DFT results

- amorphous Sb45Te55: r2SCAN+rVV10 (remark: a learned potential made the glass; this method failed its lab check; its conductivities tend to be low) thermal conductivity at 100 K from Allen-Feldman theory 0.151 W/m-K, thermal conductivity at 150 K from Allen-Feldman theory 0.157 W/m-K, thermal conductivity at 200 K from Allen-Feldman theory 0.160 W/m-K, thermal conductivity at 250 K from Allen-Feldman theory 0.161 W/m-K, thermal conductivity at 400 K from Allen-Feldman theory 0.162 W/m-K, thermal conductivity at 500 K from Allen-Feldman theory 0.163 W/m-K
- amorphous Si60Ca30Al10 oxide: r2SCAN+rVV10 (remark: a learned potential made the glass; this method failed its lab check; its conductivities tend to be low) thermal conductivity at 600 K from Allen-Feldman theory 0.974 W/m-K
- a-Ge–Te–Se (16 at.% Ge, 9 at.% Te and 75 at.% Se): r2SCAN+rVV10 (remark: a learned potential made the glass; this method failed its lab check; its conductivities tend to be low) thermal conductivity at 600 K from Allen-Feldman theory 0.133 W/m-K
- a-As–Sb–Se (20 at.% As, 34 at.% Sb and 46 at.% Se): r2SCAN+rVV10 (remark: a learned potential made the glass; this method failed its lab check; its conductivities tend to be low) thermal conductivity at 600 K from Allen-Feldman theory 0.161 W/m-K
- a-Si0.38Ba0.28Pb0.22Te0.12Ox: r2SCAN+rVV10 (remark: a learned potential made the glass; this method failed its lab check; its conductivities tend to be low) thermal conductivity at 100 K from Allen-Feldman theory 0.249 W/m-K, thermal conductivity at 150 K from Allen-Feldman theory 0.300 W/m-K, thermal conductivity at 200 K from Allen-Feldman theory 0.333 W/m-K, thermal conductivity at 250 K from Allen-Feldman theory 0.356 W/m-K, thermal conductivity at 400 K from Allen-Feldman theory 0.394 W/m-K, thermal conductivity at 500 K from Allen-Feldman theory 0.408 W/m-K
- a-Ge–As–Te–Se (13 at.% Ge, 42 at.% As, 25 at.% Te and 20 at.% Se): r2SCAN+rVV10 (remark: a learned potential made the glass; this method failed its lab check; its conductivities tend to be low) thermal conductivity at 100 K from Allen-Feldman theory 0.133 W/m-K, thermal conductivity at 150 K from Allen-Feldman theory 0.139 W/m-K, thermal conductivity at 200 K from Allen-Feldman theory 0.142 W/m-K, thermal conductivity at 250 K from Allen-Feldman theory 0.143 W/m-K, thermal conductivity at 400 K from Allen-Feldman theory 0.145 W/m-K, thermal conductivity at 500 K from Allen-Feldman theory 0.145 W/m-K
- a-Si0.58La0.3Ca0.12Ox: r2SCAN+rVV10 (remark: a learned potential made the glass; this method failed its lab check; its conductivities tend to be low) thermal conductivity at 600 K from Allen-Feldman theory 0.760 W/m-K
- a-Si-Al-O-N (cation ratio Si:Al = 95:5, N/(N+O) = 0.5): r2SCAN+rVV10 (remark: a learned potential made the glass; this method failed its lab check; its conductivities tend to be low) thermal conductivity at 600 K from Allen-Feldman theory 1.48 W/m-K
- amorphous Hf70Sr30 oxide: r2SCAN+rVV10 (remark: a learned potential made the glass; this method failed its lab check; its conductivities tend to be low) thermal conductivity at 600 K from Allen-Feldman theory 0.816 W/m-K
- amorphous Si37Ta34Hf29 oxide: r2SCAN+rVV10 (remark: a learned potential made the glass; this method failed its lab check; its conductivities tend to be low) thermal conductivity at 100 K from Allen-Feldman theory 0.311 W/m-K, thermal conductivity at 150 K from Allen-Feldman theory 0.409 W/m-K, thermal conductivity at 200 K from Allen-Feldman theory 0.479 W/m-K, thermal conductivity at 250 K from Allen-Feldman theory 0.533 W/m-K, thermal conductivity at 400 K from Allen-Feldman theory 0.632 W/m-K, thermal conductivity at 500 K from Allen-Feldman theory 0.668 W/m-K
- a-As–Te–Se (37 at.% As, 29 at.% Te and 34 at.% Se): r2SCAN+rVV10 (remark: a learned potential made the glass; this method failed its lab check; its conductivities tend to be low) thermal conductivity at 100 K from Allen-Feldman theory 0.125 W/m-K, thermal conductivity at 150 K from Allen-Feldman theory 0.131 W/m-K, thermal conductivity at 200 K from Allen-Feldman theory 0.133 W/m-K, thermal conductivity at 250 K from Allen-Feldman theory 0.134 W/m-K, thermal conductivity at 400 K from Allen-Feldman theory 0.136 W/m-K, thermal conductivity at 500 K from Allen-Feldman theory 0.136 W/m-K
- amorphous Al72Zr28 oxide: r2SCAN+rVV10 (remark: a learned potential made the glass; this method failed its lab check; its conductivities tend to be low) thermal conductivity at 600 K from Allen-Feldman theory 1.50 W/m-K
- a-Hf-Al-Zr-La-O-N (cation ratio Hf:Al:Zr:La = 50:26:15:9, N/(N+O) = 0.31): r2SCAN+rVV10 (remark: a learned potential made the glass; this method failed its lab check; its conductivities tend to be low) thermal conductivity at 100 K from Allen-Feldman theory 0.366 W/m-K, thermal conductivity at 150 K from Allen-Feldman theory 0.515 W/m-K, thermal conductivity at 200 K from Allen-Feldman theory 0.633 W/m-K, thermal conductivity at 250 K from Allen-Feldman theory 0.720 W/m-K, thermal conductivity at 400 K from Allen-Feldman theory 0.865 W/m-K, thermal conductivity at 500 K from Allen-Feldman theory 0.911 W/m-K
- a-Si-Zr-Al-Mg-O-N (cation ratio Si:Zr:Al:Mg = 67:17:9:7, N/(N+O) = 0.28): r2SCAN+rVV10 (remark: a learned potential made the glass; this method failed its lab check; its conductivities tend to be low) thermal conductivity at 100 K from Allen-Feldman theory 0.425 W/m-K, thermal conductivity at 150 K from Allen-Feldman theory 0.618 W/m-K, thermal conductivity at 200 K from Allen-Feldman theory 0.758 W/m-K, thermal conductivity at 250 K from Allen-Feldman theory 0.862 W/m-K, thermal conductivity at 400 K from Allen-Feldman theory 1.05 W/m-K, thermal conductivity at 500 K from Allen-Feldman theory 1.11 W/m-K
- a-AlPOx (Al:P = 80:20): r2SCAN+rVV10 (remark: a learned potential made the glass; this method failed its lab check; its conductivities tend to be low) thermal conductivity at 100 K from Allen-Feldman theory 0.469 W/m-K, thermal conductivity at 150 K from Allen-Feldman theory 0.709 W/m-K, thermal conductivity at 200 K from Allen-Feldman theory 0.890 W/m-K, thermal conductivity at 250 K from Allen-Feldman theory 1.02 W/m-K, thermal conductivity at 400 K from Allen-Feldman theory 1.25 W/m-K, thermal conductivity at 500 K from Allen-Feldman theory 1.33 W/m-K
- a-Ge–P–Te (39 at.% Ge, 5 at.% P and 56 at.% Te): r2SCAN+rVV10 (remark: a learned potential made the glass; this method failed its lab check; its conductivities tend to be low) thermal conductivity at 100 K from Allen-Feldman theory 0.142 W/m-K, thermal conductivity at 150 K from Allen-Feldman theory 0.148 W/m-K, thermal conductivity at 200 K from Allen-Feldman theory 0.150 W/m-K, thermal conductivity at 250 K from Allen-Feldman theory 0.151 W/m-K, thermal conductivity at 400 K from Allen-Feldman theory 0.152 W/m-K, thermal conductivity at 500 K from Allen-Feldman theory 0.152 W/m-K